DFT results

TaAs [I41md], free-standing 0.59 nm thick (001) film, 4 atomic layers, unlike faces with the top one Ta-terminated, with 8.4 N atoms/nm² adsorbed in an ordered layer on the top face, 300 K, current along the less conductive in-plane <100> axis by DFT (r2SCAN) (remark: not checked against measurements; for the clean film: magnetic here, unlike the bulk, perhaps spuriously) → ballistic conductance relative to the clean film along the same crystal direction 1.00
niobium phosphide (NbP) [I41md, No. 109], freestanding (112) thin film (t = 0.66 nm), asymmetric slab of 6 atomic layers, ordered H adlayer of 3.4 atoms/nm² on the Nb-terminated top surface, T = 300 K, transport along [1-10] by DFT (r2SCAN) (remark: not checked against measurements; very sensitive to the Fermi level; for the clean film: magnetic here, unlike the bulk, perhaps spuriously; for the clean film: functionals differ widely on its moments) → ballistic conductance relative to the clean film along the same crystal direction 1.91